Simulation summary

formula & space group & system & theory & frequency below which phonons contribute 50% of κ_L in 100 nm grains [cm⁻¹] & frequency below which phonons contribute 90% of κ_L in 100 nm grains [cm⁻¹] \\
\hline
Co2SiP4O14 & C2/c, #15 & at 600 K & r2SCAN+U & 70 & 539 \\
RhHoSr3O6 & R-3c, #167 & at 600 K & r2SCAN & 76 & 203 \\
PdMg6O8 & Fm-3m, #225 & at 600 K & r2SCAN & 138 & 418 \\
Co6SrO11 & P63/mmc, #194 & at 600 K & r2SCAN+U & 114 & 361 \\
W2GdRbO8 & C2/c, #15 & at 300 K & r2SCAN & 60 & 346 \\
AlGaSbAs & R3m, #160 & at 600 K & r2SCAN+rVV10 & 67 & 113 \\
double perovskite WNiCa2O6 & - & at 300 K & r2SCAN+U & 81 & 250 \\
ZrMnF6 & R-3, #148 & at 300 K & r2SCAN+U & 69 & 256 \\
LiBa2B5O10 & P21/m & at 300 K & r2SCAN & 65 & 456 \\
CrSbSe4 & C2/m, #12 & at 600 K & r2SCAN+rVV10 & 60 & 111 \\
MgCN2 & P63/mmc & at 600 K & r2SCAN & 177 & 292 \\
Li2ZrTeO6 & R3 & at 300 K & r2SCAN & 101 & 261 \\
SnMgNa2 & P63/mmc, #194 & at 300 K & r2SCAN & 59 & 120 \\
CoZrAs & F-43m, #216 & at 600 K & r2SCAN & 138 & 210 \\
olivine CoMgSiO4 & - & at 300 K & r2SCAN+U & 106 & 280 \\
MgCaBaSb2 & Cmc21, #36 & at 300 K & r2SCAN+rVV10 & 52 & 102 \\